First-principles data

NaAg3HfS4 (space group Imm2) | PBEsol | mean electron effective mass 0.35 electron masses
BaAl2HfO6 (space group R32) | r²SCAN | mean electron effective mass 0.60 electron masses
Bi4STe5 (space group Cm) | rev-vdW-DF2 | mean electron effective mass 0.14 electron masses
Fr3Rb2AgSbP (space group R3m), on the lattice of Fr3K2AgSbP | r²SCAN | mean electron effective mass 0.18 electron masses
Cu2MgCl4 (space group Aem2), under 2 GPa | PBEsol | mean electron effective mass 0.34 electron masses
LuHBrI (space group P3m1) | r2SCAN+D3(BJ) | mean electron effective mass 0.89 electron masses
IrBiSe (space group P213), +1.6% uniaxial strain along [111], other dimensions held | MS1 | mean electron effective mass 0.37 electron masses
Zn2LaBiO6 (space group R-3), +1.8% shear deformation between [11-20] and [1-100] | N12 | mean electron effective mass 0.52 electron masses
CuAgCrO4 (space group I-4) | mBJ | mean electron effective mass 0.79 electron masses
SnGe3Se2Te2 (space group R3m) | N12 | mean electron effective mass 0.36 electron masses
C18H8N4O2 (space group C2/m), at 4 GPa | HSE06+D3 (remark: doubtful) | mean electron effective mass 1.18 electron masses
Sc4Sb2Se9 (space group Cm) | LDA (remark: doubtful) | mean electron effective mass 0.86 electron masses